Simulation summary

Q: What does ωB97M-V//r2SCAN+rVV10 give for the reaction O-H* + Ru(cymene)(chd) → O-Ru(chd)(cymene·H)* (Ru(cymene)(chd) = (1,3-cyclohexadiene)(p-cymene)ruthenium) at a full inhibitor layer of bis(dimethylamino)dimethylsilane (bound by SiMe2(NMe2)2 + H* → SiC4H12N* + C2H7N; 2.1 per nm²) on amorphous SiO2 with 4.1 OH per nm² (1.45 nm² cell) (remark: not checked against measurements; from a constrained structure, not a true saddle; one patch of a glass that a learned potential made; the slab has a lower form)?
A: The transition-state energy (relative to the separated reactants) is 1.27 eV, the activation barrier (from the adsorbed state) is 2.35 eV and the shift of the transition-state energy by the inhibitor (inhibited less uninhibited surface, each at its best site) is 0.74 eV.